Calculated properties

Formula & Symmetry & Method & Result \\
\hline
YCu$_{2}$Sb$_{2}$O$_{4}$Se$_{2}$ & I4/mmm, No. 139 & r²SCAN+rVV10 & minimum Sb–O interatomic distance 2.16 Å; minimum Y–O interatomic distance 2.35 Å; minimum Cu–Se interatomic distance 2.43 Å \\
intermetallic Ba$_{2}$CaMg & P4mm, No. 99 & DFT (r2SCAN) & minimum Ca–Mg interatomic distance 3.44 Å; minimum Ba–Mg interatomic distance 3.80 Å; nearest-neighbour spacing d(Ba–Ba) 4.29 Å \\